perovskite SrTiO3 with 1 Ti vacancy and 2 O vacancies in 8 formula units, lowest arrangement found, stress-free by r2SCAN+rVV10 (remark: not checked against measurements) => energy relative to 0.875 perovskite SrTiO3 + 0.125 rock-salt SrO 370.6 meV per formula unit